DFT-r2SCAN run on cubic Mo [Im-3m], Al_Mo-C_i pair, separated by 1.90 Å, 4 host atoms adjacent to both, 5 Mo around C, 108-site supercell finished: minimum C-Mo distance = 1.96 Å